Calculated properties

Q: What does GGA-PBEsol give for the In₂Ga₂AlAs₅(100) surface in I4̄m2 (8.2 Å thick)?
A: The electron affinity χ is 4.06 eV.

Task: estimate the SevenNet-0 (machine-learned potential) result for K₂FeNiCl₆ in C2.
Answer: elastic-constant Debye temperature TD 121.4 K